Simulation summary

When intermetallic MgZnAl3 in #11 is calculated with DFT-r2SCAN, the modulus of rigidity is 19.1 GPa, the Young's modulus E is 52.4 GPa, the Poisson's coefficient ν is 0.37, the mass per unit volume is 3.24 g cm⁻³, the hydrostatic bulk modulus is 65.9 GPa and the universal anisotropy index (5G_V/G_R + K_V/K_R − 6) is 1.1.

We ran DFT-r2SCAN on La2Pd3PtGe4 in P-4m2 and found that its modulus of rigidity is 36.6 GPa, its Young's modulus E is 99.8 GPa, its Poisson's coefficient ν is 0.36, its mass per unit volume is 9.23 g cm⁻³, its hydrostatic bulk modulus is 120 GPa and its universal anisotropy index (5G_V/G_R + K_V/K_R − 6) is 1.0.

When Sc10Ge3As3 in #189 is calculated with DFT-r2SCAN, the modulus of rigidity is 67.7 GPa, the Young's modulus E is 163 GPa, the Poisson's coefficient ν is 0.21, the mass per unit volume is 4.69 g cm⁻³, the hydrostatic bulk modulus is 91.8 GPa and the universal anisotropy index (5G_V/G_R + K_V/K_R − 6) is 0.06.

We ran DFT-r2SCAN on intermetallic FeRh5In4 in #123 and found that its modulus of rigidity is 68.3 GPa, its Young's modulus E is 182 GPa, its Poisson's coefficient ν is 0.33, its mass per unit volume is 10.8 g cm⁻³, its hydrostatic bulk modulus is 179 GPa and its universal anisotropy index (5G_V/G_R + K_V/K_R − 6) is 1.0.

When Sr2ScRuO6 (strontium scandium ruthenium oxide) in #12 is calculated with DFT-r2SCAN, the modulus of rigidity is 67.7 GPa, the Young's modulus E is 179 GPa, the Poisson's coefficient ν is 0.32, the mass per unit volume is 5.48 g cm⁻³, the hydrostatic bulk modulus is 165 GPa and the universal anisotropy index (5G_V/G_R + K_V/K_R − 6) is 0.83.

Measurements on Cs2S5 (P212121) find a density of 3.19 g/cm³. When dicesium pentasulfide in #19 is calculated with r2SCAN+rVV10, the modulus of rigidity is 6.4 GPa, the Young's modulus E is 16.6 GPa, the Poisson's coefficient ν is 0.31, the mass per unit volume is 3.24 g cm⁻³, the hydrostatic bulk modulus is 14.1 GPa and the universal anisotropy index (5G_V/G_R + K_V/K_R − 6) is 0.72.

We ran DFT-r2SCAN on intermetallic Y2Co3 in #64 and found that its modulus of rigidity is 34.9 GPa, its Young's modulus E is 92.8 GPa, its Poisson's coefficient ν is 0.33, its mass per unit volume is 6.52 g cm⁻³, its hydrostatic bulk modulus is 89.8 GPa and its universal anisotropy index (5G_V/G_R + K_V/K_R − 6) is 0.84.

We ran r2SCAN+U on BaMn(PO4)F2 in P21/c and found that its modulus of rigidity is 25.5 GPa, its Young's modulus E is 68.8 GPa, its Poisson's coefficient ν is 0.35, its mass per unit volume is 4.56 g cm⁻³, its hydrostatic bulk modulus is 67.0 GPa and its universal anisotropy index (5G_V/G_R + K_V/K_R − 6) is 5.7.